Calculations on CO adsorbed on a bare RuO2(110) slab (molecular adsorption, coverage 0.85 nm⁻²) with vdW-DF2 yield a shortest bond from adsorbate C to surface Ru of 1.96 Å.